DFT results

1. Ta2Mo2S3Se5 (P3m1), neutral S-on-Mo antisite (site 1 of 2), 36-atom cell: HISS density of states within about 0.4 eV of the Fermi energy 0.381 states/eV per atom
2. V<sub>2</sub>CoPd (P4/mmm, no. 123): GGA-PBEsol density of states within about 0.4 eV of the Fermi energy 1.070 states/eV per atom
3. Sc<sub>2</sub>InAlC (P4/mmm, no. 123), Zn<sub>In</sub>, 12.5% Zn: HSEsol density of states within about 0.4 eV of the Fermi energy 0.198 states/eV per atom
4. Cu<sub>3</sub>SbTe<sub>2</sub>S<sub>2</sub> (P1, no. 1): GAM density of states within about 0.4 eV of the Fermi energy 0.401 states/eV per atom
5. MgHfAl<sub>2</sub> (P4/mmm, no. 123), neutral Mg<sub>Hf</sub>, 32-atom cell: DFT-LDA density of states within about 0.4 eV of the Fermi energy 0.360 states/eV per atom
6. Ta<sub>2</sub>RuAl<sub>3</sub> (P6<sub>3</sub>/mmc, no. 194), neutral Ta<sub>Ru</sub>, 36-atom cell: MS1 density of states within about 0.4 eV of the Fermi energy 0.638 states/eV per atom
7. Ag2In3Bi (Fmm2): r²SCAN density of states within about 0.4 eV of the Fermi energy 0.399 states/eV per atom
8. LaAuZnAs<sub>2</sub> (P3m1, no. 156), neutral As<sub>Zn</sub>, 45-atom cell: GGA-PBEsol density of states within about 0.4 eV of the Fermi energy 0.192 states/eV per atom